DFT results

Sr₃CaSi₈ (R32) / Meep, on r²SCAN / wire grid polarizer contrast ratio at 193 nm: 11.8 dB / wire grid polarizer transmission (193 nm): 28 %
Sc₂GeO₅ (C2/c) / Meep, on r²SCAN+rVV10 with the gap of HSE06 / wire grid polarizer contrast ratio at 193 nm: 1.5 dB / wire grid polarizer transmission (193 nm): 89 %
orthorhombic LiVO(PO₄) / Meep, on r²SCAN+U with the gap of HSE06 / wire grid polarizer contrast ratio at 193 nm: 18.7 dB / wire grid polarizer transmission (193 nm): 38 %
MgTlIn (P-62m) / Meep, on r²SCAN / wire grid polarizer contrast ratio at 193 nm: -0.7 dB / wire grid polarizer transmission (193 nm): 27 %
Sc₂OI₃ (C2/m) / Meep, on r²SCAN+rVV10 with the gap of HSE06 / wire grid polarizer contrast ratio at 193 nm: 35.8 dB / wire grid polarizer transmission (193 nm): 27 %
stannite-type Cu₂HgSnTe₄ / Meep, on r²SCAN+rVV10 / wire grid polarizer contrast ratio at 193 nm: 19.0 dB / wire grid polarizer transmission (193 nm): 29 %
MoMn2B4 (Immm) / Meep, on r²SCAN / wire grid polarizer contrast ratio at 193 nm: 26.6 dB / wire grid polarizer transmission (193 nm): 30 %
ilmenite-type MnSnO₃ / Meep, on r²SCAN+U with the gap of HSE06 / wire grid polarizer contrast ratio at 193 nm: 14.2 dB / wire grid polarizer transmission (193 nm): 46 %
Cu₂Ni₃Se₈ (C2/m), gap: HSE06, wavelength: 193, period: 100, width: 30, height: 150 / an index that was given by hand (remark: with an index that was given by hand) / wire grid polarizer contrast ratio at 193 nm: 20.1 dB / wire grid polarizer transmission (193 nm): 27 % / 193 nm refractive index (RI) of the film: 1.64 / extinction coefficient k of the film at 193 nm: 1.41
Ga₃AlSb₄ (P4̄3m) / Meep, on r²SCAN+rVV10 with the gap of HSE06 / wire grid polarizer contrast ratio at 193 nm: 14.0 dB / wire grid polarizer transmission (193 nm): 33 %
Sc₄OsCl₄ (C2/c) / Meep, on r²SCAN with the gap of HSE06 / wire grid polarizer contrast ratio at 193 nm: 16.2 dB / wire grid polarizer transmission (193 nm): 33 %
PbGeS2 (R3m) / Meep, on r²SCAN+rVV10 with the gap of HSE06 / wire grid polarizer contrast ratio at 193 nm: 10.7 dB / wire grid polarizer transmission (193 nm): 26 %